{"formula": "ordered CsGa0.5In0.5I3", "sg": "P4/mmm, No. 123", "case": "on the lattice of Cs2LuInI6", "xc": "r2SCAN meta-GGA", "computed bandgap [eV]": 0.00}
{"formula": "Pb3O4", "sg": "Pbam", "case": "+1% biaxial strain in the (001) plane, other dimensions held", "xc": "DFT (PBEsol)", "computed bandgap [eV]": 0.96, "measured": "Pb3O4 (P42/mbc): band gap 2.1 eV (n-type)"}
{"formula": "Ga3In3PAs5", "sg": "R3, No. 146", "case": "+0.5% uniaxial strain along [0001]", "xc": "HSE06 hybrid DFT", "computed bandgap [eV]": 0.47}
{"formula": "Co9Zr2Hf", "sg": "R-3m, No. 166", "case": "+2% biaxial strain in the (0001) plane", "xc": "HSE06 hybrid DFT", "computed bandgap [eV]": 0.00}